Calculated properties

When amorphous silicon-carbon-hydrogen (76 at.% Si, 6 at.% C and 18 at.% H, mass density 2.363 g cm⁻³) is calculated with r²SCAN+rVV10 (remark: a learned potential made the glass; the alloy has partly unmixed; this method failed its lab check; its conductivities tend to be low), the harmonic (Allen-Feldman) thermal conductivity at 100 K is 0.389 W/(m·K), the harmonic (Allen-Feldman) thermal conductivity at 150 K is 0.507 W/(m·K), the harmonic (Allen-Feldman) thermal conductivity at 200 K is 0.577 W/(m·K), the harmonic (Allen-Feldman) thermal conductivity at 250 K is 0.619 W/(m·K), the harmonic (Allen-Feldman) thermal conductivity at 400 K is 0.676 W/(m·K) and the harmonic (Allen-Feldman) thermal conductivity at 500 K is 0.691 W/(m·K).
We ran r²SCAN+rVV10 on amorphous In95Zn5 oxide (remark: a learned potential made the glass; this method failed its lab check; its conductivities tend to be low) and found that its harmonic (Allen-Feldman) thermal conductivity at 100 K is 0.456 W/(m·K), its harmonic (Allen-Feldman) thermal conductivity at 150 K is 0.595 W/(m·K), its harmonic (Allen-Feldman) thermal conductivity at 200 K is 0.691 W/(m·K), its harmonic (Allen-Feldman) thermal conductivity at 250 K is 0.755 W/(m·K), its harmonic (Allen-Feldman) thermal conductivity at 400 K is 0.850 W/(m·K) and its harmonic (Allen-Feldman) thermal conductivity at 500 K is 0.877 W/(m·K).
We ran r²SCAN+rVV10 on amorphous P10Te90 (remark: a learned potential made the glass; this method failed its lab check; its conductivities tend to be low) and found that its harmonic (Allen-Feldman) thermal conductivity at 600 K is 0.150 W/(m·K).
When a-SiC (atomic ratio Si:C = 60:40, mass density 2.417 g cm⁻³) is calculated with r²SCAN+rVV10 (remark: a learned potential made the glass; this method failed its lab check; its conductivities tend to be low), the harmonic (Allen-Feldman) thermal conductivity at 100 K is 0.419 W/(m·K), the harmonic (Allen-Feldman) thermal conductivity at 150 K is 0.626 W/(m·K), the harmonic (Allen-Feldman) thermal conductivity at 200 K is 0.763 W/(m·K), the harmonic (Allen-Feldman) thermal conductivity at 250 K is 0.852 W/(m·K), the harmonic (Allen-Feldman) thermal conductivity at 400 K is 0.984 W/(m·K) and the harmonic (Allen-Feldman) thermal conductivity at 500 K is 1.02 W/(m·K).
We ran r²SCAN+rVV10 on a-Hf0.55Al0.25Si0.13Ti0.07O1.88 (remark: a learned potential made the glass; this method failed its lab check; its conductivities tend to be low) and found that its harmonic (Allen-Feldman) thermal conductivity at 100 K is 0.362 W/(m·K), its harmonic (Allen-Feldman) thermal conductivity at 150 K is 0.521 W/(m·K), its harmonic (Allen-Feldman) thermal conductivity at 200 K is 0.645 W/(m·K), its harmonic (Allen-Feldman) thermal conductivity at 250 K is 0.739 W/(m·K), its harmonic (Allen-Feldman) thermal conductivity at 400 K is 0.899 W/(m·K) and its harmonic (Allen-Feldman) thermal conductivity at 500 K is 0.951 W/(m·K).
When a-B0.51C0.14N0.35 (mass density 2.341 g cm⁻³) is calculated with r²SCAN+rVV10 (remark: a learned potential made the glass; this method failed its lab check; its conductivities tend to be low), the harmonic (Allen-Feldman) thermal conductivity at 600 K is 2.51 W/(m·K).
We ran r²SCAN+rVV10 on amorphous Ta52Y37Si11 oxide (remark: a learned potential made the glass; this method failed its lab check; its conductivities tend to be low) and found that its harmonic (Allen-Feldman) thermal conductivity at 100 K is 0.384 W/(m·K), its harmonic (Allen-Feldman) thermal conductivity at 150 K is 0.518 W/(m·K), its harmonic (Allen-Feldman) thermal conductivity at 200 K is 0.614 W/(m·K), its harmonic (Allen-Feldman) thermal conductivity at 250 K is 0.684 W/(m·K), its harmonic (Allen-Feldman) thermal conductivity at 400 K is 0.800 W/(m·K) and its harmonic (Allen-Feldman) thermal conductivity at 500 K is 0.837 W/(m·K).
We ran r²SCAN+rVV10 on amorphous silicon-hydrogen (81 at.% Si and 19 at.% H, mass density 2.291 g cm⁻³) (remark: a learned potential made the glass; this method failed its lab check; its conductivities tend to be low) and found that its harmonic (Allen-Feldman) thermal conductivity at 600 K is 0.690 W/(m·K).